Simulation summary

PET-OMat-S (machine-learned potential) run on Ni4PtFe3 (Pmmm, #47), [100] axis strained uniaxially by -0.5% finished: volume = 12 Å³ per atom
PBEsol run on Al2Ga2AgCu3Te8 (C2, #5), +1.6% equibiaxial strain in (001) finished: volume = 28 Å³ per atom